Simulation summary

DFT (r2SCAN) gives cubic Y₄Ge₃(211) surface in I4̄3d (terminated by Y over Y and Ge and, on the other side, terminated by Y over Ge) a mean surface energy γ of 1.31 J/m² and a directionally averaged mean tensile surface stress f of 0.7 N/m. DFT (r2SCAN) gives the (100) surface of Ba5SrMg4 in P4/mmm (ending in 4 Mg (out of SrMg4) over 5 Ba and, on the other side, ending in Sr (out of SrMg4) over 5 Ba) a mean surface energy γ of 0.50 J/m² and a directionally averaged mean tensile surface stress f of 0.2 N/m. DFT (r2SCAN) predicts that cubic Hf₃ZrBN₃(100) surface in Pm3̄m (terminated by HfZrN₂ over Hf₂BN and, on the other side, terminated by Hf₂BN over HfZrN₂) has a mean surface energy γ of 1.68 J/m² and a directionally averaged mean tensile surface stress f of 3.5 N/m. DFT (r2SCAN) gives cubic YPd₃S₄(110) surface in Pm3̄n (terminated by PdS₂ over Pd and, on the other side, terminated by Pd over YS₂) a mean surface energy γ of 0.96 J/m² and a directionally averaged mean tensile surface stress f of 1.3 N/m. DFT (r2SCAN) predicts that the (0001) surface of MgIr2 in P63/mmc (ending in Ir over Mg and, on the other side, ending in Mg over 3 Ir) has a mean surface energy γ of 2.21 J/m² and a directionally averaged mean tensile surface stress f of 1.7 N/m. DFT (r2SCAN) gives the (001) surface of EuPd2P2 in I4/mmm (ending in half a plane of P over Eu and, on the other side, ending in half a plane of P over 2 Pd) a mean surface energy γ of 1.05 J/m² and a directionally averaged mean tensile surface stress f of 0.9 N/m. DFT (r2SCAN) gives rhombohedral Cs₃(B₁₂H₁₂)Cl(101̄1) surface in R3̄m (terminated by a half layer of Cs₂Cl over H) a mean surface energy γ of 0.20 J/m² and a directionally averaged mean tensile surface stress f of 0.0 N/m. DFT (r2SCAN) gives orthorhombic AgCd₂GaS₄(100) surface in Pmn2₁ (terminated by AgGaS₂ over S and, on the other side, terminated by S over 2 Cd) a mean surface energy γ of 0.43 J/m² and a directionally averaged mean tensile surface stress f of 0.2 N/m. DFT (r2SCAN) gives cubic ScHfCoIr(111) surface in F4̄3m (terminated by a half layer of Co over Sc and, on the other side, terminated by a half layer of Co over Hf) a mean surface energy γ of 2.12 J/m² and a directionally averaged mean tensile surface stress f of 2.5 N/m. DFT (r2SCAN) gives the (001) surface of Sr5Si3 in I4/mcm (ending in Si over 2 Sr and, on the other side, ending in 2 Sr over SrSi2) a mean surface energy γ of 0.84 J/m² and a directionally averaged mean tensile surface stress f of -0.7 N/m. DFT (r2SCAN) gives hexagonal ErRhSn(112̄0) surface in P6̄2m (terminated by Er over 3 Rh and, on the other side, terminated by 2 Er over Sn) a mean surface energy γ of 1.47 J/m² and a directionally averaged mean tensile surface stress f of 0.5 N/m. r2SCAN+U predicts that monoclinic ferrous hydroxychloride(111̄) surface in C2/m (terminated by Cl over OH and, on the other side, terminated by O₂H₂ over 2 Fe) has a mean surface energy γ of 0.41 J/m² and a directionally averaged mean tensile surface stress f of 0.6 N/m. DFT (r2SCAN) gives tetragonal Gd₅Au₂Sb(101) surface in I4/mcm (terminated by Gd over Gd and Gd and, on the other side, terminated by Au over Gd) a mean surface energy γ of 1.07 J/m² and a directionally averaged mean tensile surface stress f of 0.7 N/m. DFT (r2SCAN) gives orthorhombic Y₄Ni₃Cu(011) surface in Pmm2 (terminated by Y over Y, Ni and Ni and, on the other side, terminated by Ni over Cu) a mean surface energy γ of 1.49 J/m² and a directionally averaged mean tensile surface stress f of 0.7 N/m. DFT (r2SCAN) predicts that hexagonal YPd₂Ga₃(101̄1) surface in P6/mmm (terminated by a half layer of Pd over Ga and, on the other side, terminated by a half layer of Pd over YGa₂) has a mean surface energy γ of 1.45 J/m² and a directionally averaged mean tensile surface stress f of 1.6 N/m. DFT (r2SCAN) predicts that the (110) surface of Ca2RhCuIn in Imm2 (ending in In over Ca and, on the other side, ending in Ca over RhCu) has a mean surface energy γ of 1.05 J/m² and a directionally averaged mean tensile surface stress f of 1.1 N/m. r2SCAN+rVV10 gives tetragonal Sc₄SbTe₃(001) surface in I4/mmm (terminated by Sc₂SbTe over Sc and, on the other side, terminated by Sc over 2 Te) a mean surface energy γ of 0.56 J/m² and a directionally averaged mean tensile surface stress f of 1.9 N/m. DFT (r2SCAN) predicts that the (111) surface of MgSi23 in Pm-3n (ending in Si over Mg and 3 Si and, on the other side, ending in Si over 3 Si) has a mean surface energy γ of 1.06 J/m² and a directionally averaged mean tensile surface stress f of -0.4 N/m. DFT (r2SCAN) gives tetragonal CoPd₂Pt(101) surface in P4mm (terminated by Co over Pt and, on the other side, terminated by Pd over Pd and Pt) a mean surface energy γ of 1.82 J/m² and a directionally averaged mean tensile surface stress f of 1.6 N/m. DFT (r2SCAN) predicts that the (011) surface of CaYRh2Ga in Imm2 (ending in Rh over Ca and, on the other side, ending in Ga over Rh) has a mean surface energy γ of 1.29 J/m² and a directionally averaged mean tensile surface stress f of 0.8 N/m. DFT (r2SCAN) gives monoclinic LuRu₃O₉(001) surface in P2₁/m (terminated by 2 O over 2 O and Ru₂O and, on the other side, terminated by O over 2 Ru) a mean surface energy γ of 1.16 J/m² and a directionally averaged mean tensile surface stress f of 1.0 N/m. DFT (r2SCAN) gives orthorhombic LaNi₂Al₅(011) surface in Immm (terminated by La over Al and, on the other side, terminated by Al over Ni) a mean surface energy γ of 1.73 J/m² and a directionally averaged mean tensile surface stress f of 1.2 N/m. r2SCAN+rVV10 predicts that the (01-11) surface of Mg3BiSb in P3m1 (ending in Bi over Mg and, on the other side, ending in Sb over Mg) has a mean surface energy γ of 0.64 J/m² and a directionally averaged mean tensile surface stress f of -0.1 N/m. DFT (r2SCAN) gives hexagonal Li₄Ba(101̄0) surface in P6₃/mmc (terminated by a half layer of Li over Li, 4 Li, 2 Li, Ba, 2 Li, Ba, 2 Li, 4 Li, Li, 4 Li and 2 Ba and, on the other side, terminated by a half layer of Li over 2 Ba, 2 Ba, 4 Li and Li) a mean surface energy γ of 0.44 J/m² and a directionally averaged mean tensile surface stress f of 0.1 N/m. DFT (r2SCAN) predicts that the (10-10) surface of CaMgPt2Si2 in P-3m1 (ending in PtSi over PtSi and, on the other side, ending in CaMg over PtSi) has a mean surface energy γ of 1.40 J/m² and a directionally averaged mean tensile surface stress f of 0.6 N/m. r2SCAN+U predicts that the (001) surface of La2Ni2O5 in C2/c (ending in half a plane of O over half a plane of O and 2 Ni and, on the other side, ending in half a plane of O over half a plane of O and La2O) has a mean surface energy γ of 1.26 J/m², a lowest empty surface level below the bottom of the conduction band of 0.58 eV and a directionally averaged mean tensile surface stress f of 1.1 N/m. DFT (r2SCAN) gives the (11-20) surface of Na2OsO4 in P-62m (ending in Na3O2 over O and, on the other side, ending in 2 Na over 2 O) a mean surface energy γ of 0.51 J/m², a lowest empty surface level below the bottom of the conduction band of 0.21 eV and a directionally averaged mean tensile surface stress f of 0.1 N/m. DFT (r2SCAN) gives monoclinic Sr₃La₄O₉(201) surface in Cc (terminated by La over 2 O and LaO and, on the other side, terminated by SrO over Sr) a mean surface energy γ of 0.94 J/m², a lowest empty surface level below the bottom of the conduction band of 2.00 eV and a directionally averaged mean tensile surface stress f of 0.9 N/m. r2SCAN+rVV10 predicts that anti-Th3P4-type Y₄Sb₃(110) surface (terminated by Sb over Y and, on the other side, terminated by Y over Sb) has a mean surface energy γ of 1.15 J/m² and a directionally averaged mean tensile surface stress f of 0.5 N/m. DFT (r2SCAN) predicts that cubic ordered Zr₀.₁₂₅Ti₀.₈₇₅N(111) surface in Fm3̄m (terminated by a half layer of Ti over 4 N) has a mean surface energy γ of 3.21 J/m² and a directionally averaged mean tensile surface stress f of -0.8 N/m. DFT (r2SCAN) predicts that tetragonal PdPt₂(101) surface in I4/mmm (terminated by Pt over Pt and, on the other side, terminated by Pd over Pt) has a mean surface energy γ of 1.89 J/m² and a directionally averaged mean tensile surface stress f of 2.1 N/m. DFT (r2SCAN) predicts that tetragonal LaMn₄Al₈(101) surface in I4/mmm (terminated by a half layer of Al over Al and Mn₂Al₂ and, on the other side, terminated by a half layer of Al over LaMn₂Al₂) has a mean surface energy γ of 1.47 J/m² and a directionally averaged mean tensile surface stress f of 0.3 N/m.